r²SCAN run on VTa₃N₄ (No. 187) finished: bulk modulus = 352 GPa